DFT results

We ran GGA-PBEsol on trigonal Si2CGe (11-20) (space group #156) (6.8 Å thick) and found that its ⟨d_NN⟩ is 2.052 angstrom, its film thickness measured between the outermost atomic centers is 6.970 angstrom and its minimum interatomic distance is 1.795 angstrom.
As measured, Bi2Se3 (R-3m) has a = 4.129, c = 28.6 Å (C33) and a density of 7.68 g/cm³ (paraguanajuatite, single crystal). We ran PBE+D3(BJ) on rhombohedral bismuth selenide (space group #166) and found that its unit-cell edge length a is 4.141 angstrom, its unit-cell edge length c is 28.37 angstrom, its crystal density is 7.743 g cm⁻³, its ⟨d_NN⟩ is 2.903 angstrom and its average interlayer distance d is 9.455 angstrom.
When monoclinic Mn4CoIr3Si4 (space group #6) is calculated with DFT-LDA, the magnetic moment per atom is 0.96 μ_B/atom.
We ran GGA-PBE on rhombohedral MgSiO3 (magnesium metasilicate) (space group #155) (remark: doubtful) and found that its hole effective mass (harmonic mean over directions) is 2.646 m₀.